clean Ge(001)-2×1 terminated by a monolayer of Si, reaction AsH3(g) → AsH2* + H* (dissociative adsorption) at the two atoms of one dimer (bare Si and bare Si), surface supercell of 2.56 nm²; transition-state theory on r2SCAN+rVV10 (remark: this method missed its lab check on barriers); lg(k/s⁻¹), adsorbed state → TS, at 300 °C: 8.7; lg(k/s⁻¹), adsorbed state → TS, at 400 °C: 9.3; lg(k/s⁻¹), adsorbed state → TS, at 500 °C: 9.7